## ZrCuZn (P63/mmc)
r2SCAN results
V_zz(Zr): 4.02 ×10²¹ V/m²
Zr quadrupolar asymmetry parameter η_Q: 0.00
magnitude of C_Q(Zr): 17.1 MHz
frequency of the uppermost Zr NQR line: 5.13 MHz
V_zz(Cu): 4.50 ×10²¹ V/m²
Cu quadrupolar asymmetry parameter η_Q: 0.00

## tetragonal CaNi₄Ga₂ (P4₂/mnm)
r2SCAN results
V_zz(Ca): 0.92 ×10²¹ V/m²
Ca quadrupolar asymmetry parameter η_Q: 0.49
magnitude of C_Q(Ca): 0.910 MHz
frequency of the uppermost Ca NQR line: 0.190 MHz
V_zz(Ni): -1.41 ×10²¹ V/m²
Ni quadrupolar asymmetry parameter η_Q: 0.86

## tetragonal Ta₃W₂Mo (P4/mmm)
r2SCAN results
V_zz(W): 0.42 ×10²¹ V/m²
W quadrupolar asymmetry parameter η_Q: 0.00
V_zz(Mo): -0.51 ×10²¹ V/m²
Mo quadrupolar asymmetry parameter η_Q: 0.00
magnitude of C_Q(Mo): 0.273 MHz
frequency of the uppermost Mo NQR line: 0.082 MHz

## triclinic Ag₇NbS₆ (P1)
r2SCAN results
V_zz(Nb): 4.44 ×10²¹ V/m²
Nb quadrupolar asymmetry parameter η_Q: 0.28
magnitude of C_Q(Nb): 34.3 MHz
frequency of the uppermost Nb NQR line: 5.69 MHz